Computed values

HSE06 on r2SCAN geometries gives an O atom (bonded to 4 In at 2.15 to 2.26 Å) in amorphous In-Zn oxide (In:Zn = 5:1) (defect-free, quenched sample 2) (remark: such values missed their lab check; a learned potential made the glass; the sign means little, as η is near 1) a ¹⁷O quadrupole coupling C_Q (eQV_zz/h) of -1.84 MHz.

DFT-HSE06 predicts that the Fe_i defect in m-hafnium oxide (charge -1, spin 1/2, about C1 symmetry, nucleus: Hf with 7 O at 2.05 to 2.30 Å and 1 Fe at 2.62 Å, 2.62 Å from the atom with the most spin) (remark: hardly checked against measurements for such a metal; the orbital term is left out, and may be large; the isotropic part lacks core polarization) has a Hf-177 isotropic HFCC of -22.6 MHz and a ¹⁷⁷Hf anisotropic hyperfine parameter b (A∥ = a + 2b) of -3.32 MHz.

scalar-relativistic LDA predicts that an isolated Sc⁰–Cr⁰ atom pair (zero of energy at infinitely separated atoms, lowest electronic state obtained) (remark: not checked against measurements) has an interatomic potential energy U(r) at r = 1.1 Å of 33.18 eV, an interatomic potential energy U(r) at r = 1.2 Å of 18.35 eV, an interatomic potential energy U(r) at r = 1.3 Å of 9.178 eV, an interatomic potential energy U(r) at r = 1.4 Å of 3.761 eV, an interatomic potential energy U(r) at r = 1.5 Å of 0.407 eV and an interatomic potential energy U(r) at r = 1.6 Å of -1.329 eV.

DFT-r2SCAN gives tungsten disilicide (WSi2) [I4/mmm, no. 139] (C11b crystal, pulled along [001], hydrostatic confining pressure held at 8 GPa, other stresses relaxed, stress and strain exclude the hydrostatic preload) (remark: past the first instability in r2SCAN) a frequency of the softest non-translational phonon mode in a small supercell under 10% tensile strain (negative values denote imaginary modes) of -0.99 THz and a frequency of the softest non-translational phonon mode in a small supercell under 15% tensile strain (negative values denote imaginary modes) of -3.50 THz.